hexagonal Pt2B [P63/mmc, #194], antimony replacing platinum, on 1 of 16 sublattice sites by optPBE-vdW (remark: doubtful: it includes the strain energy of another functional's geometry) → substitutional energy 0.81 eV
In3Pd2Ca2, (110)-oriented film, about 8 Å thick, orientation given in the ordered crystal's axes, with lithium in place of the outermost calcium by PBEsol → average nearest-neighbor distance 2.695 Å, thickness between the outermost atoms 6.061 Å, shortest interatomic distance between a substituted site and the remainder of the film 2.813 Å
InSbS [Cm] by r2SCAN (remark: doubtful: it includes the strain energy of another functional's geometry) → ΔHf -0.44 eV/atom
Si8Ge3Sn5 [P1], Pb substituting for Sn (next to 1 Ge and 3 Si), 1 in 10 by PBEsol (remark: doubtful: it includes the strain energy of another functional's geometry) → substitutional energy 0.62 eV
(010)-oriented monoclinic HgK2SeTe surface [P21/m, #11], 9.1 Å thick film by r2SCAN → IP 4.79 eV
monoclinic Sn2Ag5Au5 [C2/m, #12], gallium replacing tin, on 1 of 6 sublattice sites by HSE06 → density of states within about 0.4 eV of the Fermi energy 0.245 states/eV per atom
triclinic AsNbO4 [P-1, #2], neutral native niobium interstitial, 36-atom supercell by SOGGA → net spin magnetisation per cell 1 Bohr magnetons, maximum atom-resolved spin moment 0.617 Bohr magnetons
tetragonal Al2CuPt3 [P4/mmm, #123] by r2SCAN → volume per atom 14.0 Å3/atom
MnMg2Cl6, 2D form by r2SCAN → maximum atom-resolved spin moment 4.571 Bohr magnetons
Rb4BeP2, (11-20) film, about 9 Å thick (on the ordered crystal's own axes) by HSE06 → electron affinity χ 1.95 eV
monoclinic PtS2Cl2 [C2/m, #12], 2D form, 1L by r²SCAN+rVV10 → calculated band-gap energy 0.85 eV
Mg5S4Se [I4/mmm] by rSCAN (remark: doubtful: it includes the strain energy of another functional's geometry) → ΔHf -1.63 eV/atom
tetragonal GeSi4 [I41/amd, #141], phosphorus replacing germanium, on 1 of 10 sublattice sites by OFR2 (remark: doubtful: it includes the strain energy of another functional's geometry) → substitutional energy 0.28 eV
(100)-oriented tetragonal Sn4CdSe5 surface [I4/mmm, #139], 8.4 Å thick film by r2SCAN → IP 4.96 eV
orthorhombic MgCa3O4 [Pmmm, #47], arsenic replacing oxygen (site 2 of 3), on 1 of 16 sublattice sites by LDA → net spin magnetisation per cell 1 Bohr magnetons, maximum atom-resolved spin moment 0.590 Bohr magnetons
trigonal Zr3SSe4Te [P3m1, #156], neutral tellurium-on-selenium antisite defect (site 3 of 4), 36-atom supercell by r²SCAN+D3(BJ) → density of states within about 0.4 eV of the Fermi energy 0.154 states/eV per atom
tetragonal ScGeTaO6 [P42nm, #102] by r2SCAN → lattice parameter a 4.649 Å, c 9.135 Å
Zr2WSi2 [P4/mbm] by PBEsol → volume per atom 16.7 Å3/atom
monoclinic In2ZnMg5 [C2/m, #12], lead replacing indium, on 1 of 8 sublattice sites by PBEsol → substitutional energy 0.18 eV
A15 IrTi3 by HSE06 → density of states within about 0.4 eV of the Fermi energy 0.884 states/eV per atom
hexagonal Cr2W2CN3 [P-6m2, #187], molybdenum replacing tungsten, 12.5% Mo doping by HSE06 → density of states within about 0.4 eV of the Fermi energy 0.410 states/eV per atom
orthorhombic Zr2SSe3 [Pmn21, #31], 2D form, 1L by rVV10 → IP 5.84 eV
(11-20)-oriented hexagonal PdTi2N surface [P63/mmc, #194], 7.4 Å thick film by PBEsol → electron work function 3.58 eV
trigonal CrLaP2O8 [P-3, #147] by PBEsol → maximum atom-resolved spin moment 2.481 Bohr magnetons